Compound & Space group & Case & Theory & Interatomic distance of the Mo-Mo neighbours stretched most by the load at 0% strain in compression [Å] & Interatomic distance of the Mo-Mo neighbours stretched most by the load at 0.8% strain in compression [Å] & Interatomic distance of the Mo-Mo neighbours stretched most by the load at 2% strain in compression [Å] & Interatomic distance of the Mo-Mo neighbours stretched most by the load at 4% strain in compression [Å] & Interatomic distance of the Mo-Mo neighbours stretched most by the load at 6% strain in compression [Å] & Interatomic distance of the Mo-Mo neighbours stretched most by the load at 8% strain in compression [Å] \\
\hline
Mo & Im-3m & in compression along [111], other stresses relaxed & DFT-r2SCAN & 2.729 & 2.733 & 2.739 & 2.750 & 2.761 & 2.773 \\